Q: What does LAK on r²SCAN geometries give for an O atom (bonded to 1 In, 1 Ga and 1 Zn; 2.21 Å from the defect) at an O vacancy (charge +2; the missing O was bonded to 1 In and 2 Ga; nearest metals Ga at 2.0 Å, In at 2.4 Å, Ga at 2.6 Å, Zn at 2.6 Å and In at 3.2 Å) in amorphous 1:2:1 indium-gallium-zinc oxide (remark: such values missed their lab check; a learned potential made the glass; includes a lasting rearrangement of the glass)?
A: The quadrupole coupling C_Q of ¹⁷O is 5.61 MHz.